- Si(100)-p(2×2) (clean, buckled dimers), surface Si atom (bonded to 3 Si, and to B of the adsorbate; 0.2 Å below the adsorbate-free surface's top heavy atom) beside intact adsorbed BCl3, coverage 0.85 per nm²: r²SCAN+rVV10 (remark: at best metastable, as a reacted form is lower) minimum Si–Si bond length 2.34 Å, longest Si–Si bond 2.39 Å, surface–adsorbate Si–B bond length 2.04 Å